First-principles data

Within PBE, Cs$_{2}$BaCl$_{4}$ in I-42d, tetragonal is found to have a volume of 36.0 Å³/atom.